Simulation summary

HLE17 predicts that Cd_Y in YAlO₃ (yttrium orthoaluminate) [Pnma, No. 62] (substituted fraction x = 1/8) has a net μ_spin per cell of 1.003 μB and a highest spin moment of any atom of 0.158 μB. DFT (r2SCAN) predicts that V_N⁰ (next to 3 Hf and 3 Zr) in HfZrMoN₃ [P6̄m2, No. 187] (48-atom supercell) has a near-Fermi-level density of states (DOS, window half-width ≈ 0.4 eV) of 0.511 states/eV per atom. vdW-DF2 gives the (100) facet of Ca₂Pb (dicalcium plumbide) [Pnma, No. 62] (14.7 Å thick) (remark: doubtful: it includes the strain energy of another functional's geometry) a surface energy γ of 0.49 J/m². DFT (r2SCAN) predicts that Sc2In3GaN6 [C2/m] has an enthalpy of formation of -0.66 eV/atom. hybrid DFT (HSE06) gives V_Cu⁰ in Ca₅Cu₂Cd [I4/mcm, No. 140] (32-atom supercell) a near-Fermi-level density of states (DOS, window half-width ≈ 0.4 eV) of 0.598 states/eV per atom. mBJ predicts that a neutral H vacancy in KH [Fm-3m] (32-atom cell) has a net μ_spin per cell of 1 μB and a highest spin moment of any atom of 0.006 μB. hybrid DFT (HSE06) gives Hᵢ⁰ in LaNi₆Si₄ [P6̄m2, No. 187] (33-atom supercell) a near-Fermi-level density of states (DOS, window half-width ≈ 0.4 eV) of 0.411 states/eV per atom. DFT (r2SCAN) gives Cl_O in ScOF (scandium oxyfluoride) [P4₁2₁2, No. 92] (with 12.5% chlorine) a net μ_spin per cell of 1 μB and a highest spin moment of any atom of 0.303 μB. r²SCAN+D3(BJ)-ATM gives Li_Ga (5-fold site) in ordered LaRh₂Ga₁.₅Al₀.₅ [C222, No. 21] (substituted fraction x = 1/9) a near-Fermi-level density of states (DOS, window half-width ≈ 0.4 eV) of 0.505 states/eV per atom. hybrid DFT (HSE06) gives CoCuSnBi [P3m1, No. 156] a near-Fermi-level density of states (DOS, window half-width ≈ 0.4 eV) of 0.440 states/eV per atom. DFT (r2SCAN) predicts that the (100) surface of TaRh2 [Cmmm] (5.8 Å film) has a work function of 4.65 eV. DFT (r2SCAN) predicts that Liᵢ⁰ in Ge₃SSeTe [P1, No. 1] (36-atom supercell) has a maximum host-atom displacement Δr_max of 0.784 Å. DFT (r2SCAN) predicts that Hᵢ⁰ in Ta₂MoVS₈ [Pmm2, No. 25] (24-atom simulation cell, with respect to the elemental phases) (remark: doubtful: it includes the strain energy of another functional's geometry) has a defect formation enthalpy ΔH_f of 0.08 eV. DFT (r2SCAN) predicts that a thin (110)-oriented layer of InSb (indium antimonide) (thickness of about 8 Å, with substitution of the outermost Sb by As) has a near-Fermi-level density of states (DOS, window half-width ≈ 0.2 eV) of 1.016 states/eV per atom. DFT (r2SCAN) gives the (110) facet of LiTaIrAl [F4̄3m, No. 216] (15.1 Å thick) a calculated energy band gap of 0.00 eV. DFT (LDA) gives Pb₃SnSe₄ [I4/mmm, No. 139] (remark: doubtful: it includes the strain energy of another functional's geometry) an enthalpy of formation of -0.50 eV/atom.